Simulation summary

Formula, System, Functional, Remark, Result
gaseous Mo(CO)5(SMe2), name: pentacarbonyl(dimethyl sulfide)molybdenum, binary-encounter-Bethe (BEB) theory on Hartree-Fock orbitals with an ωB97M-V threshold, not checked against measurements, maximum of the total ionization cross section σ_ion(E) for electron collisions 26.8 Å²; electron kinetic energy at the ionisation cross-section peak (E_peak) 84 eV
"freestanding (001)-oriented Hf0.5Zr0.5O2 thin film 6 cation layers thick, cut from the ferroelectric orthorhombic Pca2_1 phase", "P ∥ c, Hf/Zr layer-ordered, 1×2 supercell, passivated by 2 OH⁻ on the +P face and 2 H⁺ on the −P face, 2 In_Hf + 1 V_O per 53 Å², dopants in the central layers", r2SCAN+rVV10, not checked against measurements, average ECN of In 5.7; mean distance from In to its bonded neighbours 2.174 angstrom; average Bader charge on the indium atoms 1.96 e; shortest In–In distance 3.38 angstrom; d_min(In–V_O) 1.97 angstrom; mean per-bond change in bond vector at large distances from the dopants 0.14 angstrom